We ran DFT-r2SCAN on Pd at the Σ13 symmetric tilt grain boundary of fcc Cu with boundary plane (320) and tilt axis [001] (substituting for Cu 1.3 Å from the boundary plane, one solute atom per 0.69 nm²) (remark: this method missed its lab check) and found that its segregation energy relative to a substitutional site in bulk Cu (negative = favorable segregation) is -0.09 eV.